First-principles data

| Formula | Symmetry | Case | Theory | Remark | Result |
|---|---|---|---|---|---|
| Sc4InC2S | P-6m2 | neutral S-on-In antisite, 32-atom cell | MS-PBEl | - | near-Fermi-level density of states (DOS, window half-width ≈ 0.4 eV) 0.242 states/eV per atom |
| WMoRuIr | Pmmm | In substituting for Ru, 1 in 8 | HSE06 | - | near-Fermi-level density of states (DOS, window half-width ≈ 0.4 eV) 0.449 states/eV per atom |
| Mn4UP2 | No. 136 | neutral U vacancy (V_U), 28-atom cell | MS-PBEl | doubtful | near-Fermi-level density of states (DOS, window half-width ≈ 0.4 eV) 1.043 states/eV per atom; spin polarisation in the vicinity of the Fermi level -17.79 %; total magnetic moment per cell 17.09 Bohr magnetons; maximum local spin moment 1.465 Bohr magnetons |
| MoW7N8 | No. 3 | neutral W vacancy (V_W) (site 3 of 4), 32-atom cell | PBEsol | - | near-Fermi-level density of states (DOS, window half-width ≈ 0.4 eV) 0.433 states/eV per atom |
| InPd6Sb | No. 187 | neutral antisite Sb on the Pd sublattice (Sb_Pd) (site 2 of 2), 24-atom cell | HSEsol | - | near-Fermi-level density of states (DOS, window half-width ≈ 0.4 eV) 0.356 states/eV per atom |
| Al4Mo3Ti5N4 | No. 156 | Ga dopant on an Al site (Ga_Al) (site 3 of 4), 25% Ga | HSE06 | - | near-Fermi-level density of states (DOS, window half-width ≈ 0.4 eV) 0.398 states/eV per atom |
| YLaSbTe | No. 160 | neutral Y vacancy (V_Y), 28-atom cell | PBEsol | - | near-Fermi-level density of states (DOS, window half-width ≈ 0.4 eV) 0.349 states/eV per atom |
| ZrHf2Sc3N6 | No. 12 | - | PBEsol | - | near-Fermi-level density of states (DOS, window half-width ≈ 0.4 eV) 0.239 states/eV per atom; Hill-averaged shear modulus G_H 179.9 GPa; Young's modulus (Voigt–Reuss–Hill average) 432.8 GPa; polycrystalline Poisson's ratio ν (Hill average) 0.203; longitudinal wave velocity of the polycrystalline aggregate 7.695 km s⁻¹; transverse sound velocity v_t of the polycrystalline aggregate 4.697 km s⁻¹ |
| Sn2NiLa6 | No. 225 | Zn dopant on a Ni site (Zn_Ni), 1 in 4 | PBEsol | - | near-Fermi-level density of states (DOS, window half-width ≈ 0.4 eV) 1.013 states/eV per atom |
| C54 TiSi2 | No. 70 | Pt dopant on a Ti site (Pt_Ti), 1 in 12 | r2SCAN+SOC | - | near-Fermi-level density of states (DOS, window half-width ≈ 0.4 eV) 0.324 states/eV per atom |
| Sc2AsSb | No. 166 | - | PBEsol | - | near-Fermi-level density of states (DOS, window half-width ≈ 0.4 eV) 0.230 states/eV per atom |
| Rh3Ir5 | No. 65 | - | SG4 | - | near-Fermi-level density of states (DOS, window half-width ≈ 0.4 eV) 1.099 states/eV per atom |
| Ru6TaTi5 | No. 71 | neutral antisite Ru on the Ti sublattice (Ru_Ti) (site 1 of 3), 24-atom cell | PBEsol | - | near-Fermi-level density of states (DOS, window half-width ≈ 0.4 eV) 0.561 states/eV per atom |
| Ni2RuW | No. 123 | Pt dopant on a Ru site (Pt_Ru), 1 in 8 | N12 | - | near-Fermi-level density of states (DOS, window half-width ≈ 0.4 eV) 0.784 states/eV per atom |
| Ag15Pd | No. 187 | - | PBEsol | - | near-Fermi-level density of states (DOS, window half-width ≈ 0.4 eV) 0.314 states/eV per atom |
| B13C2 | R-3m | N substituting for B (next to 6 B), 7.69% N | LDA | - | near-Fermi-level density of states (DOS, window half-width ≈ 0.4 eV) 0.072 states/eV per atom |
| Co21Ga2B6 | Fm-3m | - | r²SCAN | - | near-Fermi-level density of states (DOS, window half-width ≈ 0.4 eV) 0.939 states/eV per atom; spin polarisation in the vicinity of the Fermi level -61.02 %; maximum local spin moment 1.975 Bohr magnetons |
| Ni2PdCo | No. 8 | - | PBEsol | - | near-Fermi-level density of states (DOS, window half-width ≈ 0.4 eV) 1.221 states/eV per atom; spin polarisation in the vicinity of the Fermi level -63.18 %; maximum local spin moment 1.806 Bohr magnetons |
| B2 AlRu | - | Au dopant on an Al site (Au_Al), 1 in 16 | HSE06 | - | near-Fermi-level density of states (DOS, window half-width ≈ 0.4 eV) 0.576 states/eV per atom |
| Ni5Al | Cmmm | Zn substituting for Al, 1 in 6 | PBEsol | - | near-Fermi-level density of states (DOS, window half-width ≈ 0.4 eV) 1.245 states/eV per atom; spin polarisation in the vicinity of the Fermi level -26.68 %; total magnetic moment per cell 7.87 Bohr magnetons; maximum local spin moment 0.312 Bohr magnetons |
| Sn2SiGe3 | No. 119 | - | r²SCAN | - | near-Fermi-level density of states (DOS, window half-width ≈ 0.4 eV) 0.035 states/eV per atom |
| VW3C4 | Fmm2 | - | PBEsol | - | near-Fermi-level density of states (DOS, window half-width ≈ 0.4 eV) 0.453 states/eV per atom; alloy formation enthalpy from the P-6m2 parent compounds VC and WC 4.618 meV atom⁻¹ |
| Mo3Nb | No. 123 | neutral Nb vacancy (V_Nb), 32-atom cell | MS-B86bl | - | near-Fermi-level density of states (DOS, window half-width ≈ 0.4 eV) 0.674 states/eV per atom |
| Al2Pt4HfSc | No. 187 | - | r²SCAN | - | near-Fermi-level density of states (DOS, window half-width ≈ 0.4 eV) 0.461 states/eV per atom |